Simulation summary

In experiments on BN (phase not stated), the formation enthalpy is -60.7 kcal/mol (powder, 298 K, combustion calorimetry). According to LDA, BN (P-6m2) has a formation energy of -1.51 eV per atom.